With RS-DDH, we obtain for Cl substituting for S (site 1 of 8) in BeCdZn2S4 (Cm) (1 in 16) (remark: doubtful) a computed widest gap near the Fermi level of 1.494 eV, a net spin moment of the cell of 0.500 μB and a largest spin moment on one atom of 0.060 μB.

With BEEF-vdW, we obtain for rock-salt InSe a density of states within about 0.4 eV of the Fermi level of 0.490 states/eV per atom.

Calculations on Ru2Co3Ni5 (P3m1) with HSE06 yield a density of states within about 0.4 eV of the Fermi level of 0.517 states/eV per atom, a spin polarisation near the Fermi level of -38.80 % and a largest spin moment on one atom of 2.184 μB.

With PBEsol, we obtain for copper on a lattice site in ε-Fe (1 of 36 replaced) (remark: doubtful: the cells may be in different spin or electronic states, so their differences needn't come from the stated change) a net spin moment of the cell of 2.283 μB.

With r2SCAN+rVV10, we obtain for a neutral vacant yttrium site in Y2Co3Ge (P6_3/mmc) (36-atom simulation cell) a density of states within about 0.4 eV of the Fermi level of 0.607 states/eV per atom, a spin polarisation near the Fermi level of -33.10 %, a net spin moment of the cell of 20.41 μB and a largest spin moment on one atom of 1.613 μB.

With LDA, we obtain for Pb substituting for Al (5-fold site) in Ba2MgAl3Ge4 (C222) (1 in 9) a density of states within about 0.4 eV of the Fermi level of 0.326 states/eV per atom.

Calculations on U2Co2Sn(100) (P4/mbm) (thickness t = 3.6 Å) with LDA (remark: doubtful: the run may have ended in a false, metastable or unconverged electronic or spin state) yield a work function of 3.2 eV.

Calculations on HfTiBi(010) (Pnma) (thickness t = 7.6 Å) with HSE06 yield a density of states within about 0.2 eV of the Fermi level of 0.801 states/eV per atom.

With r²SCAN, we obtain for a slab model of the (100) surface of ZrPd2Cu (thickness ≈ 8 Å, indexed as {110} in the underlying tetragonal cell, Au substituted for the outermost Cu) a density of states within about 0.2 eV of the Fermi level of 0.814 states/eV per atom.

Calculations on a sheet of Ag2TeI6 (P-31m) (1 layer) with HSE06+D3 yield a computed band gap of 2.5 eV.

Calculations on an arsenic dopant on a phosphorus site in BaMg2P2O8 (R-3) (12.5% As substitution) with GW (G₀W₀@HSE06) yield a computed widest gap near the Fermi level of 8.621 eV and a computed gap between filled and empty levels of 8.621 eV.

Calculations on Mg4Rh3Cu (I4/mmm) with PBEsol yield a volume of 15 Å³ per atom.

Calculations on Fe substituting for Co in CaCoNiGe2 (I-4m2) (1 in 5) with r²SCAN (remark: doubtful) yield a substitution energy of 0.5 eV.

Calculations on ThOI2 (R3m) with HSE06+D3(BJ) yield a computed band gap of 2.4 eV.

Calculations on TaPd3(100) (Pmmn) (thickness t = 6.8 Å) with rev-vdW-DF2 yield a density of states within about 0.2 eV of the Fermi level of 0.481 states/eV per atom.

With PBEsol, we obtain for V2Fe (P-3m1) (remark: without LO-TO splitting) a highest zone-center phonon of 317 cm⁻¹.